Crystal; Case; Method; Remark; Nuclear quadrupole coupling constant C_Q of ⁶⁷Zn [MHz]; Quadrupole asymmetry parameter η
melt-quenched amorphous InGaZnO4 (quench rate 270 K/ps); "Zn atom (bonded to 4 O; 2.39 Å from the defect) at an O vacancy (charge +2; the missing O was bonded to 1 In, 1 Ga and 1 Zn; nearest metals Ga at 1.7 Å, Zn at 2.4 Å, In at 2.9 Å, Zn at 3.1 Å and In at 3.6 Å)"; DFT-r2SCAN; "such values missed their lab check; a learned potential made the glass; the structure isn't a minimum in HSE06"; 23.6; 0.58